K<sub>2</sub>NpI<sub>2</sub>Cl<sub>4</sub> in I4/mmm
functional: r²SCAN+U
average QTAIM atomic volume of K: 25.8 Å³
average QTAIM atomic volume of Np: 18.9 Å³
average QTAIM atomic volume of I: 52.6 Å³
average QTAIM atomic volume of Cl: 36.6 Å³

V2MnIr in F-43m
functional: r²SCAN
average QTAIM atomic volume of V: 10.6 Å³
average QTAIM atomic volume of Mn: 11.2 Å³
average QTAIM atomic volume of Ir: 22.2 Å³

Ca₂MnAlSe₅ in #36
functional: r²SCAN
average QTAIM atomic volume of Ca: 14.3 Å³
average QTAIM atomic volume of Mn: 11.9 Å³
average QTAIM atomic volume of Al: 6.0 Å³
average QTAIM atomic volume of Se: 33.7 Å³

γ-Li<sub>3</sub>VO<sub>4</sub>
functional: r²SCAN
average QTAIM atomic volume of Li: 3.1 Å³
average QTAIM atomic volume of V: 7.3 Å³
average QTAIM atomic volume of O: 17.3 Å³

Ca<sub>2</sub>NiRh<sub>4</sub>As<sub>3</sub> in P-4m2
functional: r²SCAN
average QTAIM atomic volume of Ca: 13.0 Å³
average QTAIM atomic volume of Ni: 13.5 Å³
average QTAIM atomic volume of Rh: 19.3 Å³
average QTAIM atomic volume of As: 18.5 Å³

PbAlIrO<sub>6</sub> in P-31c
functional: r²SCAN
average QTAIM atomic volume of Pb: 14.8 Å³
average QTAIM atomic volume of Al: 3.1 Å³
average QTAIM atomic volume of Ir: 11.0 Å³
average QTAIM atomic volume of O: 12.2 Å³

Sr<sub>2</sub>Ni<sub>3</sub>Si<sub>2</sub> in Pmma
functional: r²SCAN
average QTAIM atomic volume of Sr: 20.1 Å³
average QTAIM atomic volume of Ni: 15.8 Å³
average QTAIM atomic volume of Si: 22.8 Å³

ZnP<sub>2</sub>N<sub>4</sub> in R-3
functional: r²SCAN
average QTAIM atomic volume of Zn: 9.9 Å³
average QTAIM atomic volume of P: 3.3 Å³
average QTAIM atomic volume of N: 14.3 Å³

Ta<sub>6</sub>Mo<sub>5</sub>Mn in Immm
functional: r²SCAN
average QTAIM atomic volume of Ta: 15.7 Å³
average QTAIM atomic volume of Mo: 17.8 Å³
average QTAIM atomic volume of Mn: 14.5 Å³

La2AgSn in P21/m
functional: r²SCAN
average QTAIM atomic volume of La: 27.3 Å³
average QTAIM atomic volume of Ag: 30.3 Å³
average QTAIM atomic volume of Sn: 38.9 Å³

Th<sub>2</sub>Zn<sub>2</sub>In in Cmmm
functional: r²SCAN
average QTAIM atomic volume of Th: 26.4 Å³
average QTAIM atomic volume of Zn: 19.7 Å³
average QTAIM atomic volume of In: 29.2 Å³

NaTlSn<sub>2</sub>I<sub>6</sub> in R3
functional: r²SCAN+rVV10
average QTAIM atomic volume of Na: 10.5 Å³
average QTAIM atomic volume of Tl: 33.7 Å³
average QTAIM atomic volume of Sn: 25.2 Å³
average QTAIM atomic volume of I: 52.2 Å³